HSE06 (partly with r²SCAN force constants) + T-matrix and Boltzmann transport predicts that interstitial Fe in beta-Ga2O3 (C2/m) (charge +3, 5 unpaired electrons, no free-carrier scattering, 1e20 defects/cm³, averaged over directions) (remark: the same calculation in r2SCAN missed its lab check on dopants that give free carriers; the defect's scattering is probably a little low; leaves out scattering by the defect's spin or reorientation; rough, as a distortion around the defect is nearly unstable) has a lattice thermal conductivity at 200 K of 14.9 W/(m K), a lattice thermal conductivity at 400 K of 8.41 W/(m K) and a lattice thermal conductivity at 600 K of 6.07 W/(m K). HSE06 (partly with r²SCAN force constants) + T-matrix and Boltzmann transport gives Co_i in cubic BP (charge +1, 2 unpaired electrons, no free-carrier scattering, 1e20 defects/cm³) (remark: the same calculation in r2SCAN missed its lab check on dopants that give free carriers; leaves out scattering by the defect's spin or reorientation; from a small supercell, whose images affect the defect strongly) a lattice thermal conductivity at 200 K of 300 W/(m K), a lattice thermal conductivity at 400 K of 145 W/(m K) and a lattice thermal conductivity at 600 K of 103 W/(m K).